Calculated properties

According to PBE+D3(BJ), ordered ZrS0.2Se1.8 [P3m1] (remark: doubtful: the gap is so narrow that the bands may be crossed or inverted) has a calculated direct band gap of 0.792 eV.

According to PET-OMat-S (machine-learned potential), CuPt-ordered InP0.5As0.5 (+2% biaxial strain in the (0001) plane, other dimensions held) has a total energy per atom referenced to zero strain of 8.794 meV/atom and an average in-plane stress (σxx + σyy)/2 (tensile > 0) of 2.365 GPa.